DFT results

rhombohedral perovskite lanthanum aluminum oxide, Arᵢ center, in the lowest form on its migration path; DFT-HSE06 (remark: rough, as the host's stress is far from linear; a rival form or path lies close; not checked against measurements); minimum principal component of the elastic dipole tensor for q = 0 (positive = expansive) 28.4 eV; intermediate eigenvalue of the elastic dipole tensor in charge state 0 (positive for lattice expansion) 35.9 eV; largest principal value of the elastic dipole tensor in charge state 0 (positive for lattice expansion) 42.1 eV
4H-silicon carbide, v_Si–P_Si complex, in its lowest form at each charge; DFT-HSE06 (remark: not checked against measurements); minimum principal component of the elastic dipole tensor, charge state -1, Fermi level at the valence band maximum (positive for expansion) -1.7 eV; intermediate principal component of the defect elastic dipole in charge state -1, Fermi energy at the valence-band maximum, positive for a defect that expands the host -0.4 eV; P_max(q = -1, E_F = E_VBM), largest eigenvalue of the elastic dipole tensor (positive = expansion) 4.3 eV
monoclinic HfO2 [P21/c], C on O's site next to Sn on Hf's site, in its lowest form at each charge; DFT-r2SCAN (remark: not checked against measurements); minimum principal component of the elastic dipole tensor, charge state +2, Fermi level at the valence band maximum (positive for expansion) -2.3 eV; intermediate principal component of the defect elastic dipole in charge state +2, Fermi energy at the valence-band maximum, positive for a defect that expands the host 15.1 eV; P_max(q = +2, E_F = E_VBM), largest eigenvalue of the elastic dipole tensor (positive = expansion) 23.7 eV
wurtzite GaN [P63mc], Fe on Ga's site next to Ge on Ga's site, in its lowest form at each charge; DD-r2SCAN (remark: not checked against measurements); minimum principal component of the elastic dipole tensor, charge state +1, Fermi level at the valence band maximum (positive for expansion) -1.7 eV; intermediate principal component of the defect elastic dipole in charge state +1, Fermi energy at the valence-band maximum, positive for a defect that expands the host 1.3 eV; P_max(q = +1, E_F = E_VBM), largest eigenvalue of the elastic dipole tensor (positive = expansion) 1.5 eV
diamond cubic silicon, S_Si–S_Si complex, in its lowest form at each charge; DFT-r2SCAN; minimum principal component of the elastic dipole tensor for q = 0 (positive = expansive) -3.5 eV; intermediate eigenvalue of the elastic dipole tensor in charge state 0 (positive for lattice expansion) -3.5 eV; largest principal value of the elastic dipole tensor in charge state 0 (positive for lattice expansion) 3.7 eV
quartz (silicon dioxide) [P3₂21], Kᵢ–B_Si complex, in its lowest form at each charge; HSEsol (remark: depends on the cell's size; not checked against measurements); minimum principal component of the elastic dipole tensor for q = 0 (positive = expansive) -1.6 eV; intermediate eigenvalue of the elastic dipole tensor in charge state 0 (positive for lattice expansion) 4.9 eV; largest principal value of the elastic dipole tensor in charge state 0 (positive for lattice expansion) 10.9 eV
α-Al2O3 [R-3c], Ca on Al's site next to a vacancy of Al, in its lowest form at each charge; DD-r2SCAN (remark: the supercell may bias an open shell's anisotropy; not checked against measurements); minimum principal component of the elastic dipole tensor, charge state -3, Fermi level at the valence band maximum (positive for expansion) 19.6 eV; intermediate principal component of the defect elastic dipole in charge state -3, Fermi energy at the valence-band maximum, positive for a defect that expands the host 32.9 eV; P_max(q = -3, E_F = E_VBM), largest eigenvalue of the elastic dipole tensor (positive = expansion) 43.4 eV
wurtzite aluminum nitride, Y_Al–Sc_Al complex, in its lowest form at each charge; HSEsol (remark: not checked against measurements); minimum principal component of the elastic dipole tensor, charge state -1, Fermi level at the valence band maximum (positive for expansion) 19.6 eV; intermediate principal component of the defect elastic dipole in charge state -1, Fermi energy at the valence-band maximum, positive for a defect that expands the host 33.0 eV; P_max(q = -1, E_F = E_VBM), largest eigenvalue of the elastic dipole tensor (positive = expansion) 35.9 eV
beta-Ga2O3 [C2/m], Ge on Ga's site next to Mg on Ga's site, in its lowest form at each charge; HSEsol (remark: the supercell may bias an open shell's anisotropy; not checked against measurements); minimum principal component of the elastic dipole tensor, charge state +1, Fermi level at the valence band maximum (positive for expansion) -1.4 eV; intermediate principal component of the defect elastic dipole in charge state +1, Fermi energy at the valence-band maximum, positive for a defect that expands the host 4.7 eV; P_max(q = +1, E_F = E_VBM), largest eigenvalue of the elastic dipole tensor (positive = expansion) 7.0 eV
zircon-type ZrSiO₄, Sbᵢ center, in the lowest form on its migration path; DFT-HSE06 (remark: not checked against measurements); minimum principal component of the elastic dipole tensor, charge state +3, Fermi level at the valence band maximum (positive for expansion) 22.3 eV; intermediate principal component of the defect elastic dipole in charge state +3, Fermi energy at the valence-band maximum, positive for a defect that expands the host 33.3 eV; P_max(q = +3, E_F = E_VBM), largest eigenvalue of the elastic dipole tensor (positive = expansion) 41.9 eV
cubic calcium fluoride, Fᵢ–O_F complex, in its lowest form at each charge; DFT-HSE06 (remark: the supercell may bias an open shell's anisotropy; not checked against measurements); minimum principal component of the elastic dipole tensor, charge state -1, Fermi level at the valence band maximum (positive for expansion) 5.0 eV; intermediate principal component of the defect elastic dipole in charge state -1, Fermi energy at the valence-band maximum, positive for a defect that expands the host 6.2 eV; P_max(q = -1, E_F = E_VBM), largest eigenvalue of the elastic dipole tensor (positive = expansion) 6.2 eV